Formula; Space group; System; Theory; Result
In2Al2SnTe4; C2; temperature: 600, bands: hse06, carriers: electrons, doping: 19; perturbation theory (r2SCAN); electronic permittivity, as AMSET was given it 9.2
anatase hafnium dioxide; -; (100) face; r2SCAN meta-GGA; surface energy 1.19 J/m2
trifluorosulfonium tetrafluoroborate; P213; -; optB86b-vdW; magnetic moment 0.00 μB/atom
ZrNb8; R-3; (10-10) face; r2SCAN meta-GGA; work function 4.50 eV